First-principles data

At the harmonic transition-state theory on r2SCAN+rVV10//rev-vdW-DF2 level, the elementary step CH₃CN* → CH₂CN* + H* over Al/Co-terminated CoAl(110) with 14.3 Al adatoms per nm² (0.91 nm² cell) (remark: the same calculation in rev-vdW-DF2 missed its lab check on clean surfaces' barriers; the slab's lower magnetic state isn't used) shows a log10 of the forward rate constant in s⁻¹ (200 °C) of 2.5, a log10 of the forward rate constant in s⁻¹ (300 °C) of 4.2, a log10 of the forward rate constant in s⁻¹ (400 °C) of 5.5, a log10 of the backward rate constant in s⁻¹ (300 °C, per site at unit coverages) of 0.1 and a log10 of the reaction probability per collision from the gas (300 °C) of -0.3.
According to harmonic transition-state theory on RPBE//rev-vdW-DF2, the loss of one H atom from adsorbed NH₃ to the Mo(321) surface, leaving NH₂* and H*, at a (CH₃)₃CN precoverage of 3.0 per nm² (1.67 nm² cell) (remark: the layer rearranges into a lower form than its reference; the layer has a lower arrangement that the search missed; counts from the reactant's rearranged layer; the top may be too high, as its layer is in a higher form than the reactant's; the search may have missed a lower arrangement of the layer) has a log10 of the forward rate constant in s⁻¹ (200 °C) of 1.8, a log10 of the forward rate constant in s⁻¹ (300 °C) of 3.7 and a log10 of the forward rate constant in s⁻¹ (400 °C) of 5.1.
According to harmonic transition-state theory on r2SCAN+rVV10//rev-vdW-DF2, the reaction SiHBr3* → SiBr3* + H* on Si-terminated HfSi(210) (axes b < c < a) (remark: the same calculation in rev-vdW-DF2 missed its lab check on barriers; it probably has a faster way to split) has a log10 of the forward rate constant in s⁻¹ (200 °C) of 12.4, a log10 of the forward rate constant in s⁻¹ (300 °C) of 12.4, a log10 of the forward rate constant in s⁻¹ (400 °C) of 12.4, a log10 of the backward rate constant in s⁻¹ (300 °C, per site at unit coverages) of 9.0 and a log10 of the reaction probability per collision from the gas (300 °C) of 0.0.
At the harmonic transition-state theory on rev-vdW-DF2 level, CH₃CH₂OH* → CH₃CHOH* + H* on Ir(111) at a MeCp precoverage of 1.9 nm⁻² (1.61 nm² cell) (remark: this method missed its lab check on clean surfaces' barriers) shows a log10 of the forward rate constant in s⁻¹ (200 °C) of 7.2, a log10 of the forward rate constant in s⁻¹ (300 °C) of 8.2, a log10 of the forward rate constant in s⁻¹ (400 °C) of 8.9 and a log10 of the backward rate constant in s⁻¹ (300 °C, per site at unit coverages) of 6.6.
At the harmonic transition-state theory on RPBE//rev-vdW-DF2 level, the reaction CH3CH2OH* → CH3CHOH* + H* on Rh(111) precovered with 3.0 PF3 per nm² (1.01 nm² cell) (remark: the reactant is unbound in this method, so this means little) shows a log10 of the forward rate constant in s⁻¹ (200 °C) of 6.3, a log10 of the forward rate constant in s⁻¹ (300 °C) of 7.5 and a log10 of the forward rate constant in s⁻¹ (400 °C) of 8.3.
According to harmonic transition-state theory on optB88-vdW//rev-vdW-DF2, the elementary step SiH₂I₂* → SiHI₂* + H* on the Si-precovered (15.8 per nm²) Si-terminated PtSi(011) surface, axes b < a < c (1.58 nm² cell) (remark: the same calculation in rev-vdW-DF2 missed its lab check on clean surfaces' barriers; the search may have missed a lower arrangement of the layer) has a log10 of the forward rate constant in s⁻¹ (200 °C) of 7.6, a log10 of the forward rate constant in s⁻¹ (300 °C) of 8.5, a log10 of the forward rate constant in s⁻¹ (400 °C) of 9.1 and a log10 of the reaction probability per collision from the gas (300 °C) of -2.2.
According to harmonic transition-state theory on RPBE//rev-vdW-DF2, the reaction Ru(CH2CHCHCH2)(PhEt)* → Ru(cyclo[C(CHCH3)CHCHCHCHCH])(CH2CHCHCH2)* + H* on Ru(0001) precovered with 7.5 O per nm² (1.59 nm² cell, PhEt: ethylbenzene) (remark: an adsorbate's ring lies on the surface, and has nearly left its metal; an adsorbed state may be short-lived; may be too fast, as any rise to the separated fragments isn't counted; the reactant is unbound in this method, so this means little) has a log10 of the forward rate constant in s⁻¹ (200 °C) of 8.3, a log10 of the forward rate constant in s⁻¹ (300 °C) of 9.1 and a log10 of the forward rate constant in s⁻¹ (400 °C) of 9.6.
At the harmonic transition-state theory on r2SCAN+rVV10//rev-vdW-DF2 level, the reaction Ru(acac)2(CO)2* → Ru(CH3C(O)CC(CH3)O)(acac)(CO)2* + H* on Al-terminated RuAl(100) (acac: acetylacetonate) (remark: the same calculation in rev-vdW-DF2 missed its lab check on barriers; the barrier may be far too high, as the path may not begin at the reactant's lowest pose) shows a log10 of the forward rate constant in s⁻¹ (200 °C) of -1.2, a log10 of the forward rate constant in s⁻¹ (300 °C) of 1.1 and a log10 of the forward rate constant in s⁻¹ (400 °C) of 2.7.
According to harmonic transition-state theory on rev-vdW-DF2, the reaction OCFO* → CO2* + F* on Cu(111) (remark: this method missed its lab check on barriers) has a log10 of the forward rate constant in s⁻¹ (200 °C) of 8.1, a log10 of the forward rate constant in s⁻¹ (300 °C) of 9.1, a log10 of the forward rate constant in s⁻¹ (400 °C) of 9.8 and a log10 of the backward rate constant in s⁻¹ (300 °C, per site at unit coverages) of 5.4.
According to harmonic transition-state theory on optB88-vdW//rev-vdW-DF2, the reaction Al(CH₃CH(CH₂)CH₃)2* + CuCl* → Al(CH₃CH(CH₂)CH₃)2Cl* + Cu* on Al/Cu-terminated θ-CuAl₂(101) (remark: the same calculation in rev-vdW-DF2 missed its lab check on barriers; the saddle is only one stage's, and another may be higher; DFT didn't follow the whole path) has a log10 of the forward rate constant in s⁻¹ (200 °C, per site at unit coverages) of 11.6, a log10 of the forward rate constant in s⁻¹ (300 °C, per site at unit coverages) of 11.6, a log10 of the forward rate constant in s⁻¹ (400 °C, per site at unit coverages) of 11.6 and a log10 of the backward rate constant in s⁻¹ (300 °C, per site at unit coverages) of 10.2.
At the harmonic transition-state theory on RPBE//rev-vdW-DF2 level, the reaction C2* → 2 C* on Ru/Si-terminated CsCl-type RuSi(110) precovered with 12.3 Si per nm² (0.97 nm² cell) (remark: the surface itself rearranges; the saddle has no imaginary mode on a rigid slab) shows a log10 of the forward rate constant in s⁻¹ (200 °C) of -4.1, a log10 of the forward rate constant in s⁻¹ (300 °C) of -1.1 and a log10 of the forward rate constant in s⁻¹ (400 °C) of 1.0.
According to harmonic transition-state theory on RPBE//rev-vdW-DF2, the reaction Sc(CH3C(O)CHC(CH2)O)* → Sc* + CH3C(O)CHC(CH2)O* on Sc/Si-terminated ScSi(010) (axes c < a < b) (remark: the saddle has no imaginary mode on a rigid slab) has a log10 of the forward rate constant in s⁻¹ (200 °C) of -2.9, a log10 of the forward rate constant in s⁻¹ (300 °C) of 0.0, a log10 of the forward rate constant in s⁻¹ (400 °C) of 2.0 and a log10 of the backward rate constant in s⁻¹ (300 °C, per site at unit coverages) of 9.0.
At the harmonic transition-state theory on optB88-vdW//rev-vdW-DF2 level, the reaction Ni(tmeda)* → Ni* + tmeda* on Al-terminated NiAl(100) (tmeda: tetramethylethylenediamine) (remark: the same calculation in rev-vdW-DF2 missed its lab check on barriers) shows a log10 of the forward rate constant in s⁻¹ (200 °C) of 5.8, a log10 of the forward rate constant in s⁻¹ (300 °C) of 7.2, a log10 of the forward rate constant in s⁻¹ (400 °C) of 8.1 and a log10 of the backward rate constant in s⁻¹ (300 °C, per site at unit coverages) of 9.2.
According to harmonic transition-state theory on r2SCAN+rVV10//rev-vdW-DF2, the elementary step W(C₆H₆)* + * → W* + C₆H₆* on W(110) (remark: the same calculation in rev-vdW-DF2 missed its lab check on barriers; an adsorbate's ring lies on the surface, and has nearly left its metal) has a log10 of the forward rate constant in s⁻¹ (200 °C) of 6.9, a log10 of the forward rate constant in s⁻¹ (300 °C) of 8.0 and a log10 of the forward rate constant in s⁻¹ (400 °C) of 8.8.
At the harmonic transition-state theory on rev-vdW-DF2 level, dissociation of surface-bound cyclo[CH(CH₂CH₃)CH₂CH₂CH₂CH₂] into cyclo[C(CH₂CH₃)CH₂CH₂CH₂CH₂]* and H* on Ni₂Al₃(101̄1) terminated by Al (remark: this method missed its lab check on barriers) shows a log10 of the forward rate constant in s⁻¹ (200 °C) of -2.2, a log10 of the forward rate constant in s⁻¹ (300 °C) of 0.3, a log10 of the forward rate constant in s⁻¹ (400 °C) of 2.1, a log10 of the backward rate constant in s⁻¹ (300 °C, per site at unit coverages) of -2.0 and a log10 of the reaction probability per collision from the gas (300 °C) of -11.3.
According to harmonic transition-state theory on r2SCAN+rVV10//rev-vdW-DF2, the reaction Ni(CH2CHCH2)(Cp)* → Ni(CH2CHCH2)* + (Cp)* on Ni/Si-terminated NiSi(111) precovered with 1.9 (Cp) per nm² (1.54 nm² cell) (remark: the same calculation in rev-vdW-DF2 missed its lab check on clean surfaces' barriers; a lower path may have been missed; may be too fast, as any rise to the separated fragments isn't counted) has a log10 of the forward rate constant in s⁻¹ (200 °C) of 5.2, a log10 of the forward rate constant in s⁻¹ (300 °C) of 6.8, a log10 of the forward rate constant in s⁻¹ (400 °C) of 7.9 and a log10 of the reaction probability per collision from the gas (300 °C, if the layer doesn't block it) of 0.0.
According to harmonic transition-state theory on r2SCAN+rVV10//rev-vdW-DF2, the reaction TiBr4* + H* → TiBr3* + HBr* on Al-terminated γ-TiAl(110) precovered with 8.8 H per nm² (1.37 nm² cell) (remark: the same calculation in rev-vdW-DF2 missed its lab check on clean surfaces' barriers; the energy of spin polarization is rev-vdW-DF2's; the layer rearranges into a higher form than its reference, and a lower one may exist; the path's real top is probably higher; only an estimate, as no saddle converged; the slab's lower magnetic state isn't used; may be too fast, as any rise to the separated fragments isn't counted) has a log10 of the forward rate constant in s⁻¹ (200 °C, per site at unit coverages) of -15.8, a log10 of the forward rate constant in s⁻¹ (300 °C, per site at unit coverages) of -10.6 and a log10 of the forward rate constant in s⁻¹ (400 °C, per site at unit coverages) of -6.9.
According to harmonic transition-state theory on rev-vdW-DF2, CH₃CH(CH₃)N* → CH₃C(CH₃)N* + H*, Al/Cu-terminated η2-CuAl(001), axes b < c < a (remark: this method missed its lab check on barriers) has a log10 of the forward rate constant in s⁻¹ (200 °C) of 12.8, a log10 of the forward rate constant in s⁻¹ (300 °C) of 12.7, a log10 of the forward rate constant in s⁻¹ (400 °C) of 12.7 and a log10 of the backward rate constant in s⁻¹ (300 °C, per site at unit coverages) of 8.6.
According to harmonic transition-state theory on RPBE//rev-vdW-DF2, Si₃H₈(a) → SiH₃SiH₂(a) + SiH₃(a) on Si-terminated CoSi₂(111) with 1.8 adsorbed PF₃ per nm² (1.12 nm² cell) (remark: the reactant is unbound in this method, so this means little) has a log10 of the forward rate constant in s⁻¹ (200 °C) of -0.8, a log10 of the forward rate constant in s⁻¹ (300 °C) of 1.3 and a log10 of the forward rate constant in s⁻¹ (400 °C) of 2.7.
According to harmonic transition-state theory on optB88-vdW//rev-vdW-DF2, CHNC* → CH* + CN* on Pt(111) (remark: the same calculation in rev-vdW-DF2 missed its lab check on barriers) has a log10 of the forward rate constant in s⁻¹ (200 °C) of 2.8, a log10 of the forward rate constant in s⁻¹ (300 °C) of 4.6, a log10 of the forward rate constant in s⁻¹ (400 °C) of 5.9 and a log10 of the backward rate constant in s⁻¹ (300 °C, per site at unit coverages) of 0.5.
At the harmonic transition-state theory on optB88-vdW//rev-vdW-DF2 level, the decomposition of adsorbed SiCl₄ to adsorbed SiCl₃ and adsorbed Cl on silicon-terminated tetragonal WSi₂(112) with 8.0 preadsorbed chlorine atoms per square nanometer (1.24 nm² cell) (remark: the same calculation in rev-vdW-DF2 missed its lab check on clean surfaces' barriers; the surface itself rearranges; the layer has a lower arrangement that the search missed; the barrier may be too high, as the path starts above the reactants' lowest state; the layer rearranges into a higher form than its reference, and a lower one may exist; may include a further rebuilding of the surface; may be too fast, as any rise to the separated fragments isn't counted) shows a log10 of the forward rate constant in s⁻¹ (200 °C) of -20.6, a log10 of the forward rate constant in s⁻¹ (300 °C) of -15.0 and a log10 of the forward rate constant in s⁻¹ (400 °C) of -11.1.
At the harmonic transition-state theory on rev-vdW-DF2 level, the dissociation step *Hf(NH₂)(HI)I₃ → *Hf(NH₂)I₃ + *HI on the (100) facet of HfN terminated by both Hf and N (remark: this method missed its lab check on barriers; freeing the products takes more than this barrier; only an estimate, as no saddle converged; a reactant or product has no intact minimum) shows a log10 of the forward rate constant in s⁻¹ (200 °C) of 10.8, a log10 of the forward rate constant in s⁻¹ (300 °C) of 11.1 and a log10 of the forward rate constant in s⁻¹ (400 °C) of 11.3.
According to harmonic transition-state theory on r2SCAN+rVV10//rev-vdW-DF2, the reaction MoCp2* + H* → Mo(Cp)* + CpH* on Si-terminated hexagonal MoSi2(10-11) (remark: the same calculation in rev-vdW-DF2 missed its lab check on barriers; the surface itself rearranges; the path may rise further; only an estimate, as no saddle converged) has a log10 of the forward rate constant in s⁻¹ (200 °C, per site at unit coverages) of -3.6, a log10 of the forward rate constant in s⁻¹ (300 °C, per site at unit coverages) of -0.5 and a log10 of the forward rate constant in s⁻¹ (400 °C, per site at unit coverages) of 1.6.
According to harmonic transition-state theory on r2SCAN+rVV10//rev-vdW-DF2, the TaN(101̄1) surface reaction Ta(CH₃)₃(NH₂)Cl₂* → Ta(CH₃)₃(NH)Cl₂* + H* (ε phase, N-terminated slab) (remark: the same calculation in rev-vdW-DF2 missed its lab check on barriers; a bond is so stretched that an adsorbate may be little more than its pieces; a pose with a barely broken bond is lower) has a log10 of the forward rate constant in s⁻¹ (200 °C) of -9.1, a log10 of the forward rate constant in s⁻¹ (300 °C) of -5.1 and a log10 of the forward rate constant in s⁻¹ (400 °C) of -2.3.
At the harmonic transition-state theory on rev-vdW-DF2 level, the reaction CH3CH(CH2)CH3* → CH3C(CH2)CH3* + H* on Al-terminated D023-ZrAl3(110) (remark: this method missed its lab check on barriers) shows a log10 of the forward rate constant in s⁻¹ (200 °C) of 4.3, a log10 of the forward rate constant in s⁻¹ (300 °C) of 5.8, a log10 of the forward rate constant in s⁻¹ (400 °C) of 6.8 and a log10 of the backward rate constant in s⁻¹ (300 °C, per site at unit coverages) of 6.5.